[HSE] CsMgScSe3 [Cmcm]: heat of formation = -1.66 eV atom⁻¹
[r²SCAN] Pd5Au2Sb [I4/mmm], (101) surface: E_vac − E_F = 4.83 eV
[r²SCAN] Sm6MoO12 [R-3] (remark: 4f levels left out): calculated band gap E_g = 2.51 eV
[r²SCAN] scheelite-type strontium molybdate: electron polaron level below the CBM = 1.76 eV, self-trapping energy of the electron polaron = 0.75 eV, electron self-trapping energy at a metal or metalloid site = 0.75 eV